1. a-AlF$_{3}$, ligand transfer F* + Zn(C2H5)2 → C2H5* + ZnF(C2H5), which hands C2H5 to a top Al atom (originally bonded to 5 F), 1.39 nm² supercell: HSE06-D3(BJ)//r²SCAN+rVV10 (remark: r2SCAN+rVV10 missed its lab check on barriers; a lower path may exist; a more strongly bound state lies off this path; one site of one small amorphous model; the barrier may be largely the molecule's release from another site; the saddle may be that of another motion) overall activation energy with desorption included, taken as the largest climb from any state to a later one 1.61 eV
2. dried amorphous SiO2, with strained, exposed Si and 1.4 free OH per nm², reaction O-H* + WF6 → O-WF5* + HF (first ligand exchange), cell area 1.45 nm²: HSE06-D3(BJ)//r²SCAN+rVV10 with a ωB97M-V cluster correction (remark: not checked against measurements; one patch of a glass that a learned potential made) E$_{rxn}$ (non-interacting reactants to non-interacting products) -0.36 eV, E(adsorbed products before desorption) − E(separated reactants) -0.79 eV, energy required to desorb the gaseous product 0.43 eV
3. gaseous AlBr3, name: aluminium tribromide: G0W0@ωB97X-D3(BJ)//ωB97X-D3(BJ) E$_{B}$ of occupied level 1 (numbered from the HOMO, degenerate levels grouped) 11.0 eV
4. non-crystalline In–Ga–Zn oxide with [In]:[Ga]:[Zn] = 2:1:2, In atom (with a share of the trapped electrons; neighbours O at 2.15, 2.18, 2.26, 2.28 and 2.41 Å; nearest metal In at 2.98 Å; 2.29 Å from the defect) at an O vacancy holding one H (charge -1; as H on metal; the missing O was bonded to 3 In and 1 Zn; nearest metals In at 1.8 Å, In at 2.2 Å, Zn at 2.2 Å, In at 2.3 Å and Zn at 3.7 Å): HSE06 ΔSCF on r²SCAN geometries (remark: not checked against measurements; a learned potential made the glass; it may ionize in a larger cell; metals trap two of the electrons, and in HSE06 such forms are almost never as stable as charge +1; without the cell's charged background, about 0.2 eV higher per unit of positive charge) In 3d chemical shift in binding energy, referenced to the average of all In sites in the defect-free film -0.35 eV
5. aluminum silicate model compound Si(OH)$_{3}$-OAl(OH)$_{2}$(H$_{2}$O) undergoing H$_{3}$PO$_{4}$-facilitated Si–O hydrolysis in water, with 3 extra explicit water molecules and 1 M etchant, via an associative route: LC-ωPBE-D3(BJ)/SMD//B3LYP-D4 (remark: this method missed its lab check; the change with temperature is unreliable; the metal has fewer neighbors than in many solids, so may react far more easily than its film; the metal may hold too few waters; forms with a further bridge, which can be much lower, were left out) log10 of the per-bond transition state theory rate in s⁻¹ at 80 °C in 1 M etchant 0.9, log10 of the per-bond transition state theory rate in s⁻¹ at 160 °C in 1 M etchant 2.9
6. bare AlAs(001)-c(4×4)β, reaction AsH3(g) → AsH2* + H* (dissociative adsorption) at the two atoms of one dimer (bare As and bare As), dimer at the middle position of its block, surface cell of 1.28 nm²: r²SCAN+rVV10 (remark: other bonds change too) Δμ$_{z}$ (outward), adsorbed-product state minus pre-step surface 0.23 e Å
7. Si(100)-(2×1), with one Cl on each dimer atom, Ti atom (in C4H12O4Ti; bonded to 4 O, and to Cl of the surface) of reacted Ti(OMe)4 (turned into C4H12ClO4Ti (with Cl from the slab, on Si)), coverage 0.85 per nm²: r²SCAN on r²SCAN+rVV10 geometries (remark: other products may be lower; less sure, as electrons probably drifted into a level that the hole pulls down) final-state partial charge on Ti from Bader analysis, including the charge of the core hole 1.97 e, Bader electron gain ΔN of the adsorbate in response to core ionization (overestimates the transferred charge) 0.41
8. N on Si's site near the interface of pseudomorphic Si0.75Ge0.25 on Si(001), 2.4 Å into the Si from interface 1, at a site bonded to 4 Si: HISS (remark: one site in one model; shallow levels aren't counted) preferred charge state in the p-type limit (Fermi level at the Si$_{0.75}$Ge$_{0.25}$ VBM) 1 e, stable charge state at the CBM of Si$_{0.75}$Ge$_{0.25}$ -1 e
9. aqueous reaction of water with the SiO$_{2}$ model cluster Si(OH)F$_{2}$-OSiH$_{3}$ that breaks the Si–O bond, in water alone, 1 additional explicit solvent water, associative mechanism: r²SCAN-D4/SMD//B3LYP-D4 (remark: this method missed its lab check) Gibbs free energy of the reactant complex relative to the separated reactants at 25 °C 3.6 kJ mol⁻¹, Gibbs free energy of the first transition state (Si-O bond formation) relative to the separated reactants at 25 °C 25.5 kJ mol⁻¹, G$_{rel}$ of the 1st intermediate (adduct, T = 25 °C, referenced to separated reactants) 22.9 kJ mol⁻¹, ΔG(separated reactants → TS2) at 25 °C (H transfer) 57.5 kJ mol⁻¹, Gibbs free energy change from the separated reactants to the second intermediate, an adduct, at 25 °C 47.2 kJ mol⁻¹, relative Gibbs energy of intermediate 3 (adduct, 25 °C, separated reactants = 0) 38.4 kJ mol⁻¹
10. bilayer of GaSe-type GaInS2 (S-Ga-In-S from the bottom) on SnSe2 in AbC BaaB stacking, stacking listed bottom to top, anions in uppercase, layers strained to a common in-plane lattice constant: rev-vdW-DF2 (remark: not checked against measurements) valence band maximum with respect to the top-surface vacuum level -6.330 eV, conduction band minimum relative to the top vacuum level -5.726 eV
11. amorphous oxide of Ga and Zn in the atomic ratio 5:1, Ga atom (bonded to 5 O at 1.87 to 2.16 Å), non-defective cell, melt-quench realization 4: HSE06 on r²SCAN geometries (remark: such values missed their lab check; a learned potential made the glass) C_Q (e²qQ/h) of ⁷¹Ga -17.6 MHz
12. amorphous oxide of In and Ga in the atomic ratio 3:1, H on metal at an O vacancy holding one H (charge +1): HSE06 on r²SCAN geometries (remark: such values missed their lab check, which had only other elements; a learned potential made the glass; some sites aren't minima in HSE06; some sites include a lasting rearrangement of the glass) site-averaged ²H NMR quadrupolar coupling magnitude C_Q (24 sites) 0.048 MHz, lower end of the range of ²H C_Q magnitudes at 24 sites 0.024 MHz, max abs(C_Q) for ²H over 24 sites 0.083 MHz, variability (1 SD) in the magnitude of the ²H QCC (C_Q) across 24 sites 0.018 MHz, ²H NQCC magnitude abs(C_Q), averaged over the 9 sites where it is bonded to 2 In 0.042 MHz, ²H NQCC magnitude abs(C_Q), averaged over the 5 sites where it is bonded to 3 In 0.030 MHz
13. Si-Br bond scission by HF in the halogen-etched Si model cluster Si(SiH$_{3}$)$_{3}$-Br in water, with 4 extra explicit water molecules and 1 M etchant, via an associative route: ωB97M-V/SMD//B3LYP-D4 (remark: this method missed its lab check) E$_{elec}$(RC) rel. to isolated reactants -30.1 kJ mol⁻¹, electronic energy of the intermediate (IM, adduct) relative to the separated-reactant asymptote -71.1 kJ mol⁻¹, electronic energy of the exit-channel complex relative to the separated-reactant asymptote -85.3 kJ mol⁻¹
14. gas-phase reaction Ru(C2H5)Cp(CO)2 + Si(NH2)(OSiH3)3 → Ru(NHSi(OSiH3)3)Cp(CO)2 + C2H6, second reactant: a molecular model of an amino group on oxide; surface modeled: silicon oxynitride: r²SCAN-D4//ωB97X-D3(BJ) (remark: not checked against measurements) H(TS) − ΣH(isolated starting reactants) at 298 K for step 2 of 3 on the singlet path 83.0 kJ mol⁻¹
15. wurtzite ZnO (P63mc), S on O's site next to a vacancy of Zn, charge +1, spin 1/2, about C1 symmetry, nucleus: O with 4 Zn at 1.93 to 2.01 Å, 3.7 Å from the atom with the most spin: HSE06 p-orbital spin population in the atom's PAW sphere 0.018 electrons
16. α-Al$_{2}$O$_{3}$, $\mathrm{Cl_{O}}$–$\mathrm{Mg_{Al}}$ center, charge +1, spin 1/2, about C1 symmetry, nucleus: Al with 6 O at 1.86 to 1.96 Å, 1.96 Å from the atom with the most spin: r²SCAN on HSE06 geometries (remark: this charge is never the stable one) ²⁷Al nuclear quadrupole coupling constant (NQCC) 3.38 MHz, atomic spin population (Voronoi partitioning) -0.005 electrons